* Ge6SnTe8 in No. 148: r2SCAN+rVV10 volume 31 Å³/atom
* Au3Ca2Sn2 in No. 12, neutral Sn(Au) (11-fold site), simulation box of 42 atoms: PBEsol density of states within about 0.4 eV of the Fermi level 0.314 states/eV per atom
* B2S5Sr2 in No. 1, Sb(S) (site 5 of 5), substituted fraction x = 1/20: WC net spin moment of the cell 1 μB, largest spin moment on one atom 0.603 μB
* AlIn4P4Sb in No. 8, neutral V(In) (site 1 of 4), simulation box of 30 atoms: r2SCAN mean outward shift of the defect site's first shell of neighbours -0.138 Å, largest shift of a host atom 0.234 Å